Simulation summary

crystal	space group	system	method	remark	result
monoclinic GaAl2N2As(100) surface	P21	5.2 Å film	PBE	-	avg. NN distance r_NN 1.968 Å; slab thickness d between the centres of the outermost atoms 4.937 Å; closest atom–atom distance 1.838 Å
ilmenite-type LiTaO3(11-20) surface	R-3	10.5 Å film	PBE	-	avg. NN distance r_NN 1.919 Å; slab thickness d between the centres of the outermost atoms 11.14 Å; closest atom–atom distance 1.806 Å
tetragonal Be3Ni(100) surface	I4/mmm	6.3 Å film	PBEsol	-	avg. NN distance r_NN 2.166 Å; slab thickness d between the centres of the outermost atoms 4.617 Å; closest atom–atom distance 2.148 Å
monoclinic YGaAl2N4(010) surface	C2/m	4.6 Å film	r²SCAN	-	avg. NN distance r_NN 2.004 Å; slab thickness d between the centres of the outermost atoms 3.411 Å; closest atom–atom distance 1.889 Å
GaAl5N6	-	(10-10)-oriented film, about 9 Å thick ({11-20} on the underlying hexagonal axes), with Sc for the outermost Al	PBEsol	-	avg. NN distance r_NN 1.921 Å; thickness d from the bottommost to the topmost atom 8.219 Å; distance from a substituent to the closest unsubstituted atom of the slab 2.020 Å
orthorhombic ordered Zr0.5Ti0.5Si(100) surface	Pmn21	5.6 Å film	PBE	-	avg. NN distance r_NN 2.503 Å; slab thickness d between the centres of the outermost atoms 3.919 Å; closest atom–atom distance 2.396 Å
hexagonal CrNbC2(11-20) surface	P-6m2	8.7 Å film	PBE	doubtful	avg. NN distance r_NN 2.010 Å; slab thickness d between the centres of the outermost atoms 7.365 Å; closest atom–atom distance 1.870 Å
gamma-GaSe	-	atomically thin sheet, 2 layers	PBE+D3(BJ)	-	avg. NN distance r_NN 2.461 Å; thickness d from the bottommost to the topmost atom 12.76 Å; average interlayer spacing 7.949 Å
tetragonal Ni6SiSe2(100) surface	I4mm	3.5 Å film	PBEsol	-	avg. NN distance r_NN 2.272 Å; slab thickness d between the centres of the outermost atoms 3.326 Å; closest atom–atom distance 2.230 Å
LiSi2N3	-	(110)-oriented film, about 9 Å thick (on the ordered crystal's own axes), with Ag for the outermost Li	PBE	-	avg. NN distance r_NN 1.776 Å; thickness d from the bottommost to the topmost atom 8.750 Å; distance from a substituent to the closest unsubstituted atom of the slab 2.260 Å
trigonal ordered Cd0.5Zn0.5O(11-20) surface	P3m1	5.1 Å film	r²SCAN	-	avg. NN distance r_NN 1.963 Å; slab thickness d between the centres of the outermost atoms 3.618 Å; closest atom–atom distance 1.865 Å
B3N2As	Imm2	(100) surface, 5.7 Å film	PBE	-	avg. NN distance r_NN 1.535 Å; slab thickness d between the centres of the outermost atoms 8.094 Å; closest atom–atom distance 1.426 Å
orthorhombic WMo2(001) surface	Fmmm	20.2 Å film	PBE	-	avg. NN distance r_NN 2.708 Å; slab thickness d between the centres of the outermost atoms 17.75 Å; closest atom–atom distance 2.667 Å
trigonal LuScO3(11-20) surface	P3m1	6.9 Å film	LDA	-	avg. NN distance r_NN 2.027 Å; slab thickness d between the centres of the outermost atoms 5.476 Å; closest atom–atom distance 1.951 Å
HfNbNO3	P21	(100) surface, 14.9 Å film	r²SCAN	-	avg. NN distance r_NN 1.987 Å; slab thickness d between the centres of the outermost atoms 14.21 Å; closest atom–atom distance 1.846 Å
rutile CrO2(100) surface	-	4.4 Å film	PBEsol	-	avg. NN distance r_NN 1.778 Å; slab thickness d between the centres of the outermost atoms 3.858 Å; closest atom–atom distance 1.773 Å
PdAs2	-	(001)-oriented film, about 9 Å thick, with Sb for the outermost As	PBEsol	-	avg. NN distance r_NN 2.472 Å; thickness d from the bottommost to the topmost atom 7.818 Å; distance from a substituent to the closest unsubstituted atom of the slab 2.607 Å
orthorhombic ScGaO3(100) surface	Pnma	5.4 Å film	PBE	-	avg. NN distance r_NN 1.913 Å; slab thickness d between the centres of the outermost atoms 4.466 Å; closest atom–atom distance 1.879 Å
ramsdellite MnO2(001) surface	-	4.6 Å film	PBEsol	not the ground state	avg. NN distance r_NN 1.821 Å; slab thickness d between the centres of the outermost atoms 4.203 Å; closest atom–atom distance 1.776 Å
InAl3N4	P3m1	(11-20) surface, 4.8 Å film	PBEsol	-	avg. NN distance r_NN 1.866 Å; slab thickness d between the centres of the outermost atoms 3.679 Å; closest atom–atom distance 1.792 Å
CoNi2Cu	P4mm	(110) surface, 5.3 Å film	PBE	-	avg. NN distance r_NN 2.452 Å; slab thickness d between the centres of the outermost atoms 3.578 Å; closest atom–atom distance 2.401 Å
monoclinic Hf3SSe5	Cm	atomically thin sheet, 2 layers	PBE+D3(BJ)	-	avg. NN distance r_NN 2.624 Å; thickness d from the bottommost to the topmost atom 9.282 Å; average interlayer spacing 6.073 Å
Fe2AsCl	P4mm	sheet, 2 layers	PBE+D3(BJ)	-	avg. NN distance r_NN 2.435 Å; thickness d from the bottommost to the topmost atom 9.497 Å; average interlayer spacing 6.034 Å
rhombohedral GeTe(11-20) surface	-	8.4 Å film	PBE	-	avg. NN distance r_NN 2.811 Å; slab thickness d between the centres of the outermost atoms 6.546 Å; closest atom–atom distance 2.811 Å
1T-HfSe2	-	atomically thin sheet, 5 layers	PBE+D3(BJ)	-	avg. NN distance r_NN 2.671 Å; thickness d from the bottommost to the topmost atom 27.50 Å; average interlayer spacing 6.081 Å
orthorhombic CoWP(100) surface	Pnma	11.6 Å film	PBE	-	avg. NN distance r_NN 2.272 Å; slab thickness d between the centres of the outermost atoms 11.36 Å; closest atom–atom distance 2.170 Å
monoclinic BiSb3Se2Te4	Pm	atomically thin sheet, 2 layers	PBE+D3(BJ)	-	avg. NN distance r_NN 2.946 Å; thickness d from the bottommost to the topmost atom 17.18 Å; average interlayer spacing 9.845 Å
Sc2InAl3S3Te6	-	sheet	PBE	-	avg. NN distance r_NN 2.685 Å; thickness d from the bottommost to the topmost atom 6.782 Å; cell length a 6.698 Å; mean separation ⟨d⟩ between indium and its 6 closest neighbors 3.035 Å; mean separation ⟨d⟩ between scandium and its 6 closest neighbors 2.895 Å
monoclinic PbSnS2	P21/m	atomically thin sheet, 1 layer	rev-vdW-DF2	-	avg. NN distance r_NN 2.633 Å; thickness d from the bottommost to the topmost atom 2.890 Å; cell length a 4.141 Å; unit cell dimension b 4.209 Å
CrTaO4	I41md	(110) surface, 9.3 Å film	PBEsol	-	avg. NN distance r_NN 1.900 Å; slab thickness d between the centres of the outermost atoms 8.938 Å; closest atom–atom distance 1.860 Å
orthorhombic SiO2(110) surface	C2221	13.1 Å film	r²SCAN	-	avg. NN distance r_NN 1.590 Å; slab thickness d between the centres of the outermost atoms 10.76 Å; closest atom–atom distance 1.529 Å
tetragonal Ta2Se(100) surface	P4/nmm	5.0 Å film	PBEsol	-	avg. NN distance r_NN 2.578 Å; slab thickness d between the centres of the outermost atoms 3.837 Å; closest atom–atom distance 2.527 Å